{"compound": "clean (111) surface of palladium", "system": "I atom (bonded to 3 Pd of the surface; one of 2 alike) of reacted SiH2I2 (split into SiH (on Pd), H (on Pd) and 2 × I (on Pd)), surface concentration Γ = 0.95 nm⁻²", "method": "RPBE ΔSCF on r²SCAN+rVV10 geometries", "remark": "its lab check passed, but had no case like this; other products may be lower", "core-level I 3d5/2 binding energy (from the Fermi level, calibrated to one measured line) [eV]": 619.33}
{"compound": "Si3N4 (trisilicon tetranitride)", "space_group": "P31c, No. 159", "system": "α-Si3N4-type, (0001)[11-20] shear, other stresses relaxed", "method": "r²SCAN", "remark": "the indices depend on the axes' setting, which may be turned 180° about c from the usual one", "strain energy (at 21% shear strain) [meV/atom]": 199.7, "strain energy (at 24.5% shear strain) [meV/atom]": 273.4, "strain energy (at 28% shear strain) [meV/atom]": 359.7, "strain energy (at 31.5% shear strain) [meV/atom]": 458.5, "strain energy (at 35% shear strain) [meV/atom]": 569.7, "strain energy (at 36.8% shear strain) [meV/atom]": 630.4}
{"compound": "α-aluminum(III) oxide", "system": "Na(Al), total magnetic moment 1 μB for q = -1 and 0 μB for q = -2", "method": "DD-r²SCAN", "transition level above valence band (-1/-2) [eV]": 2.53, "transition level below conduction band (-1/-2) [eV]": 7.62}
{"compound": "monoclinic ZrO2", "space_group": "P21/c", "system": "N on O's site next to N on O's site, charge +3, spin 1/2, on the O site with 3 Zr at a mean 2.09 Å and the O site with 3 Zr at a mean 2.09 Å, about C1 symmetry", "method": "r²SCAN on HSE06 geometries", "net spin on all the N atoms [electrons]": 0.76, "net spin on all the O atoms [electrons]": 0.12, "net spin on all the Zr atoms [electrons]": 0.12}
{"compound": "SiO2(101) (α-cristobalite, single SiOH: 4.9 nm⁻²)", "system": "N atom (in CH5InN; bonded to 2 H and In; accepting an H bond from O) of the adsorbed product of the step O-InMe2* + NH3 → O-InMe(NH2)* + CH4 (earlier: InMe3 binds at O-H and loses Me as CH4), surface concentration Γ = 0.61 nm⁻²", "method": "r²SCAN+rVV10", "remark": "the product may have lower forms", "shortest bond length N-H [Å]": 1.01, "longest bond length N-H [Å]": 1.02, "bond length N-In [Å]": 2.10, "hydrogen-bond length from H to its acceptor (accepted from O) [Å]": 1.60, "height above the adsorbate-free surface's top heavy atom [Å]": 1.2}
{"compound": "hydroxyl-covered anatase TiO2(001) with a terminal OH density of 4.7 × 10¹⁴ cm⁻²", "system": "C atom (bonded to 3 H and C; one of 3 alike) of intact adsorbed NEt3, surface concentration Γ = 0.78 nm⁻²", "method": "PBEsol ΔSCF on r²SCAN+rVV10 geometries", "remark": "the real surface's full reconstruction is left out; at best metastable, as a reacted form is lower", "core-level C 1s binding energy (from the vacuum level of the adsorbate-free surface, calibrated to one measured line) [eV]": 289.99}
{"compound": "non-crystalline In-Zn oxide of metal composition In:Zn = 1:1", "system": "O atom (neighbours In at 2.07 Å (which has 5 O), In at 2.21 Å (6 O), In at 2.26 Å (6 O), In at 2.51 Å (5 O); 2.67 Å from the defect) at an O vacancy (charge 0; the missing O was bonded to 4 In; nearest metals In at 1.4 Å, In at 2.0 Å, In at 2.4 Å, In at 2.5 Å and Zn at 3.3 Å), 1 eV smearing, energy calibration from the experimental ZnO peak position", "method": "r²SCAN with a full core hole", "remark": "such values missed their lab check; a learned potential made the glass", "onset of the O K-edge absorption (where the cross-section reaches 0.25 Mb) [eV]": 530.84, "centroid of the O K-edge absorption (over 528 to 548 eV) [eV]": 538.20, "peak energy of the O K-edge absorption (1st of 4 peaks) [eV]": 532.9, "peak energy of the O K-edge absorption (2nd of 4 peaks) [eV]": 536.4, "peak energy of the O K-edge absorption (3rd of 4 peaks) [eV]": 538.0, "peak energy of the O K-edge absorption (4th of 4 peaks) [eV]": 544.7}
{"compound": "a-InGaZnO (In:Ga:Zn = 3:1:2)", "system": "Ga atom (neighbours O at 1.83, 1.87, 2.00 and 2.11 Å; H at 1.71 Å; nearest metal In at 2.87 Å; 1.71 Å from the defect) at an O vacancy holding one H (charge +1; as H on metal; the missing O was bonded to 3 In and 1 Ga; nearest metals Ga at 1.9 Å, In at 2.2 Å, In at 2.3 Å, In at 2.7 Å and Zn at 3.0 Å)", "method": "r²SCAN", "remark": "such values missed their lab check; a learned potential made the glass", "quadrupole coupling C_Q of ⁷¹Ga [MHz]": -20.6, "field-gradient asymmetry η": 0.64}
{"compound": "non-crystalline Ga-Zn oxide of metal composition Ga:Zn = 1:1", "system": "O atom (bonded to 1 Ga and 3 Zn; 2.73 Å from the defect) at interstitial H (charge -1; as H on metal; nearest metals Zn at 1.7 Å, Zn at 1.7 Å, Ga at 3.1 Å, Ga at 3.2 Å and Ga at 3.4 Å)", "method": "HSE06 on r²SCAN geometries", "remark": "such values missed their lab check; a learned potential made the glass; usually not the lowest form at this charge; the sign means little, as η is near 1", "quadrupole coupling C_Q of ¹⁷O [MHz]": -2.13}
{"compound": "HfO2", "space_group": "Pca21", "system": "La on Hf's site next to interstitial H, charge +1, spin 1/2, about C1 symmetry, nucleus: La with 8 O at 2.25 to 2.91 Å and 1 H at 2.87 Å, part of the defect, 2.3 Å from the atom with the most spin", "method": "r²SCAN on HSE06 geometries", "remark": "a lower, rearranged state exists; the electron may be partly the host's own; the isotropic part lacks core polarization", "isotropic ¹³⁹La hyperfine coupling a [MHz]": 117, "axial ¹³⁹La hyperfine coupling b (A∥ = a + 2b) [MHz]": 54.8}
{"compound": "SiH3-elimination step cyclo[C(CH2CH3)(SiH3)CHCHCHCH]* → (EtCp)* + SiH3* on a Ni/Si-terminated NiSi(010) slab (cell axes ordered b < a < c)", "method": "harmonic transition-state theory on rev-vdW-DF2", "remark": "this method missed its lab check on barriers; a pose with a barely broken bond is lower", "log10 of the backward rate constant in s⁻¹ (300 °C, per site at unit coverages)": -0.2}
{"compound": "RhBrCl2···BBr2Cl product complex formed by gas-phase ligand exchange between RhCl3 and BBr3", "system": "singlet state", "method": "r²SCAN-D4//ωB97X-D3(BJ)", "remark": "not checked against measurements; a ground state's spin is unsure", "enthalpy at 298 K relative to the separated reactants [kJ/mol]": -111.9}
{"compound": "Co (cobalt metal)", "space_group": "P6_3/mmc, No. 194", "system": "[1-210] step (for a miscut toward (10-10)) on the (10-11) surface, monolayer-high step on the unreconstructed (30-32) vicinal surface, 12.5 Å wide terraces with closely spaced top two planes, PBEsol minimum-energy edge termination with 8-fold coordinated Co as its least coordinated atom", "method": "LDA on rescaled PBEsol geometries", "remark": "such dipoles came out smaller than the few measured ones", "step dipole moment per period (positive if it lowers the work function) [D]": 0.040}
{"compound": "HCl* → Cl* + H* on Ni(111)", "method": "optB88-vdW//rev-vdW-DF2", "remark": "not checked against measurements", "reaction energy (each species adsorbed separately) [eV]": -1.63}
{"compound": "surface reaction CH3OH* → CH2OH* + H* over Rh(111) in the presence of 1.9 adsorbed acac groups per nm²", "system": "1.57 nm² cell, acac: acetylacetonate", "method": "r²SCAN+rVV10//rev-vdW-DF2", "remark": "the same calculation in rev-vdW-DF2 missed its lab check on clean surfaces' barriers; the barrier may be too high, as the path starts above the reactants' lowest state; the slab's lower magnetic state isn't used; the clean surface's cell may differ in width", "energy of the transition state less that on the clean surface, both relative to the gas [eV]": -0.12}
{"compound": "Pca2₁ Hf0.5Zr0.5O2 with 3.12% Sc on cation sites and 1.56% H on anion sites", "system": "unstressed, a single quasi-random Zr16Hf15ScO63H supercell, uniform P reversal in which polar and spacer layers trade places", "method": "LDA", "remark": "the same calculation in r2SCAN+rVV10 missed its lab check; another path to the same state is lower; real films switch at far lower fields", "intrinsic coercive field from the path's steepest slope (forward) [MV/cm]": 22.3, "intrinsic coercive field from the path's steepest slope (backward) [MV/cm]": 20.9}
{"compound": "reaction 2 Ni(iPr-amd)2(g) + SiHCl3(g) + 7 H2(g) → Ni2Si(s) + 4 CH3CH(CH3)NCHCH3(g) + 6 C2H4(g) + 3 HCl(g) + 4 NH3(g)", "system": "iPr-amd: N,N'-diisopropylacetamidinate", "method": "ωB97M-V with measured sublimation enthalpies and rev-vdW-DF2's formation energy of the solid", "remark": "this method missed its lab check", "reaction enthalpy at 298 K [eV]": 2.33}
{"compound": "W (wolfram)", "system": "vacancy-assisted diffusion of substitutional gallium on tungsten sites, path: the lowest for long-range travel", "method": "RPBE", "remark": "the same calculation in PBEsol missed its lab check", "lowest principal value of the saddle's elastic dipole less the ground state's orientation average (positive if it expands the crystal) [eV]": -4.7, "middle principal value of the saddle's elastic dipole less the ground state's orientation average (positive if it expands the crystal) [eV]": 3.0, "highest principal value of the saddle's elastic dipole less the ground state's orientation average (positive if it expands the crystal) [eV]": 3.4}
{"compound": "RuO4 + H2S → RuO3(OH)(SH) (addition, gas phase)", "method": "ωB97X-D3(BJ)", "remark": "a species has a lower, rearranged form; a ground state's spin is unsure", "H-S distance (broken bond, in the product) [Å]": 2.64, "H-S Mayer bond order (broken bond, in the product)": 0.00, "Ru-S distance (new bond in the product) [Å]": 2.28, "Ru-S Mayer bond order (new bond in the product)": 1.08, "H-O distance (new bond in the product) [Å]": 0.97, "H-O Mayer bond order (new bond in the product)": 0.95}
{"compound": "non-crystalline In2O3", "system": "O atom (bonded to 4 In at 2.09 to 2.25 Å), undefected host, quenched structure no. 6", "method": "r²SCAN with semicore states", "remark": "such values missed their lab check; a learned potential made the glass", "quadrupole coupling C_Q of ¹⁷O [MHz]": -1.87}
{"compound": "the gas-phase protolysis ZnH(C2H5) + H2 → ZnH2 + C2H6", "method": "PW6B95-D3(BJ)//ωB97X-D3(BJ)", "reaction enthalpy at 298 K [kJ/mol]": -40.5}
{"compound": "N-doped Si3Ge (P-4m2, 0.694% of Si sites substituted, 2.5×10²⁰ cm⁻³)", "system": "ordered alloy, neutral dopants in periodic images, 4 Si neighbours, cell of undoped host at r2SCAN, C_s, no SOC", "method": "TASK on r²SCAN geometries", "remark": "not checked against measurements; one dopant per cell can't show mixed charge states", "number of free carriers per dopant in the host's bands": 0.00}
{"compound": "AlH3/Pt(111)", "method": "r²SCAN+rVV10//rev-vdW-DF2", "remark": "the same calculation in rev-vdW-DF2 missed its lab check", "adsorption energy (negative if bound) [eV]": -4.20, "formation energy (against Al(s) and H2(g)) [eV]": -2.65}
{"compound": "TiSi2 (titanium disilicide)", "space_group": "Cmcm, No. 63", "system": "isolated 1.78 nm thick (001) slab, 10 atomic layers thick, [1-10] transport direction, T = 300 K", "method": "RPBE on rescaled r²SCAN geometries", "remark": "not checked against measurements", "ballistic conductance per width [G₀/nm]": 3.21, "ballistic conductance per cross-sectional area [×10¹⁵ S/m²]": 0.138, "ratio to the bulk's ballistic conductance per area": 0.581, "ratio to the bulk's conductivity (at the same constant relaxation time)": 0.387}
{"compound": "a Si dangling bond (backed by two Si and one O) with added Cl near the interface of HfSiO4 on Si(001)", "system": "0.6 Å into the Si from interface 2, the lower (001) face of Si against HfSiO4", "method": "HISS", "remark": "one site in one model; the site was built around H, so may be tight; a lower structure may be missing; not checked against measurements", "passivation reaction energy (negative if exothermic) exchanging atoms with Cl2 molecules (Fermi level at mid-gap of Si) [eV]": -2.48, "passivation reaction energy (negative if exothermic) from HCl, releasing 1/2 H2 (Fermi level at mid-gap of Si) [eV]": -1.46}
{"compound": "ScAl", "space_group": "Pm-3m, No. 221", "system": "isolated 3.02 nm thick (111) slab, 31-layer slab, Al-terminated on both sides", "method": "PBEsol on rescaled r²SCAN geometries", "remark": "this method missed its lab check on elements' work functions", "work function [eV]": 4.54}
{"compound": "CH3N(CH3)CH2CH2NCH adsorbed on Al-terminated Ni2Al3(10-11)", "method": "r²SCAN+rVV10//rev-vdW-DF2", "remark": "the same calculation in rev-vdW-DF2 missed its lab check", "formation energy (against CH4(g), NH3(g) and H2(g)) [eV]": 3.79}
{"compound": "GaF3(01-12) at its fivefold site", "system": "ligand transfer F* + NbCl5 → Cl* + NbFCl4, which hands Cl to a top Ga atom (originally bonded to 5 F), 2.01 nm² cell", "method": "HSE06-D3(BJ)//r²SCAN+rVV10", "remark": "not checked against measurements; the ligand ends on another atom", "reaction energy (from the most strongly bound state found to the separated products) [eV]": 1.76}
{"compound": "hydroxylated rutile SnO2(110), with 4.7 terminal OH and 4.7 bridging OH per nm²", "system": "surface O atom (bonded to H and Sn, and to Zn of the adsorbate; donating an H bond to O; 0.1 Å above the adsorbate-free surface's top heavy atom) beside the adsorbed product of the step O-ZnEt* + H2O → O-Zn(OH)* + C2H6 (earlier: ZnEt2 binds at O-H and loses Et as C2H6), coverage 0.78 per nm²", "method": "r²SCAN ΔSCF on r²SCAN+rVV10 geometries", "remark": "its lab check passed, but had no case like this; the product may have lower forms", "core-level O 1s binding energy (from the vacuum level of the adsorbate-free surface, calibrated to one measured line) [eV]": 537.12, "core-level O 1s binding-energy shift (relative to the substrate's own line) [eV]": 1.12, "initial-state part of the O 1s shift (relative to the substrate's own line) [eV]": 0.09, "final-state (screening) part of the O 1s shift (relative to the substrate's own line) [eV]": 1.03}
{"compound": "hafnon (hafnium(IV) silicate)", "system": "(P(Si)–B(Si)) defect complex, ground-state structure at each charge state q", "method": "HSEsol", "remark": "not checked against measurements", "relaxation volume (charge 0) [Å³]": -8.7, "slope of the formation energy with tensile biaxial strain in the (001) plane (charge 0) [meV/%]": 93, "slope of the formation energy with tensile strain under uniaxial stress along [100] (charge 0, minimum over orientations) [meV/%]": 42, "slope of the formation energy with tensile strain under uniaxial stress along [100] (charge 0, maximum over orientations) [meV/%]": 46}
{"compound": "shorted metal/Ga0.67Sc0.33N/metal structure ((0001)-oriented wurtzite film, Hf(0001) electrodes)", "system": "8 cation planes thick, ordered alloy with zigzag chains of the rarer cation, hcp Hf strained to fit the film, single domain, at the interface that the polarization points away from", "method": "r²SCAN+rVV10", "remark": "not checked against measurements; an interface reacted; the film reconstructed here", "distance from the film's outermost cations to the electrode's first plane [Å]": 2.33, "buckling of the electrode's first plane [Å]": 0.09, "Bader charge of the nearer half of the electrode [e/nm²]": 22.06, "mean Bader charge of the film's outermost N [e]": -1.88, "greatest height of the film's N beyond its outermost cations [Å]": 3.57}
{"compound": "O diffusion along the coincidence interface of Cu(111) with N-terminated wurtzite AlN(000-1)", "system": "lattices matched 13:9 by surface cells, in-plane rotation 13.9°, AlN lattice strained to fit by -2.2% and -2.2%", "method": "r²SCAN", "remark": "this method missed its lab check; an idealized interface; some host atoms leave their sites in the lowest form; the cell's two interfaces act on each other across the thin layer", "migration barrier of the interstitial O (along [-101]) [eV]": 0.41, "migration barrier of the interstitial O (along [1-21]) [eV]": 0.41}